First-principles data

Task: estimate the HISS result for an As vacancy near the interface of pseudomorphic In0.5Al0.5As on In0.5Ga0.5As(001) (8.1 Å from interface 2 on the In0.5Al0.5As side, at a site with 2 Al and 2 In nearest neighbours) (remark: one site in one model; the same calculation in HSE06 missed its lab check).
Answer: effective correlation energy U_eff at charge state 0 -0.10 eV

Q: What does HSE06 give for interstitial C at the interfaces of SiO2 with both polar surfaces of 4H-SiC (depth 6.1 Å into 4H-SiC measured from interface 2, the (000-1) C face of 4H-SiC facing SiO2, 1 C and 2 Si bonding partners at charge +2, 4 Si at charge -2) (remark: one site in one model; a lower state of another sort isn't counted; the defect moves or rebonds away from this site; its depth differs with its charge; this method missed its lab check)?
A: The effective correlation energy U_eff at charge state -1 is 0.10 eV.

Q: What does HSE06 give for oxygen vacancy (V_O) in the vicinity of the Al2O3/Al0.25Ga0.75N(0001) interface (0.8 Å into amorphous Al2O3 from interface 1, Ga face (0001) of Al0.25Ga0.75N against Al2O3, site bonded to 2 Al + 1 Ga) (remark: one site in one model; a lower structure may be missing; this method missed its lab check)?
A: The effective correlation energy U_eff at charge state +1 is -0.24 eV.

Q: What does TASK give for a germanium monovacancy near the interface of HfO2 with the (001) face of germanium (7.5 Å into the germanium beneath its HfO2-covered top (001) surface (interface 1), position bonded to 4 Ge) (remark: one site in one model; a nearby site is lower; a lower state of another sort isn't counted; not converged with the cell's size; the same calculation in HSE06 missed its lab check)?
A: The effective correlation energy U_eff at charge state -1 is 0.07 eV.

Q: What does r2SCAN give for a silicon monovacancy near the interface of Si3N4 with the (001) face of silicon (9.3 Å into the Si from interface 1, Si coordination 4) (remark: one site in one model; a nearby site is lower; a lower state of another sort isn't counted; the same calculation in HSE06 missed its lab check)?
A: The effective correlation energy U_eff at charge state +1 is 0.33 eV.

Task: estimate the HSE06+D3(BJ) result for interstitial oxygen close to the interface of a-SiO2 on 1L MoS2 (0.1 Å into the monolayer MoS2 from interface 1, bonded to 1 S at charge 0, bonded to 1 S at charge -2) (remark: one site in one model; includes a wider rearrangement of the stack; not converged with the cell's size; a charge may be bound only by the small cell; this method missed its lab check).
Answer: effective correlation energy U_eff at charge state -1 0.18 eV

Task: estimate the HSE06+D3(BJ) result for interstitial oxygen close to the interface of a-HfO2 on 1L MoS2 (0.0 Å into the monolayer MoS2 from interface 2, bonded to 1 Hf + 1 S at charge 0, bonded to 1 Hf + 1 S at charge -2) (remark: one site in one model; includes a wider rearrangement of the stack; not converged with the cell's size; this method missed its lab check).
Answer: effective correlation energy U_eff at charge state -1 -0.08 eV

Task: estimate the TASK result for a P-site vacancy close to the Al2O3/InP(001) interface (In-terminated substrate) (4.9 Å into the InP from interface 2, the lower cation-terminated (001) face of InP against Al2O3, at a site bonded to 4 In) (remark: one site in one model; the same calculation in HSE06 missed its lab check).
Answer: effective correlation energy U_eff at charge state +2 -0.41 eV, effective correlation energy U_eff at charge state +1 1.18 eV and effective correlation energy U_eff at charge state 0 -0.25 eV

Task: estimate the r2SCAN result for Ga_Si near the interface of the Si3N4-capped polar faces of GaN (a-Si3N4/GaN(0001) Ga-face, interface 1, 4.0 Å into the a-Si3N4, site bonded to 4 N) (remark: one site in one model; its rebonding leaves an atom further out short of a bond; involves a charge at which the stack's own anions bond to each other; the same calculation in HSE06 missed its lab check).
Answer: effective correlation energy U_eff at charge state 0 -2.27 eV

Q: What does HISS give for As on Si's site near the interface of SiO2 on Si(001) (model 3) (1.6 Å into the amorphous SiO2 from interface 2, at a site bonded to 4 O) (remark: one site in one model; not converged with the cell's size; the same calculation in HSE06 missed its lab check)?
A: The effective correlation energy U_eff at charge state 0 is 0.58 eV.

Q: What does TASK give for Hf on Si's site near the interface of monoclinic HfO2(001) on amorphous SiO2 (a-SiO2 side, 1.6 Å from interface 2, site with 4 O nearest neighbors) (remark: one site in one model; includes a wider rearrangement of the stack; its depth differs with its charge; the same calculation in HSE06 missed its lab check)?
A: The effective correlation energy U_eff at charge state 0 is 5.88 eV.

Task: estimate the TASK result for H interstitial near the interface between HfO2 and Ga-terminated GaAs(001) (0.1 Å into the GaAs from interface 2, the lower cation-terminated (001) face of GaAs against HfO2, bonded to 1 O at charge +1, bonded to 1 Ga + 1 Hf at charge -1) (remark: one site in one model; the H stays a proton, with its electrons on the stack's own atoms; the same calculation in HSE06 missed its lab check).
Answer: effective correlation energy U_eff at charge state 0 -0.47 eV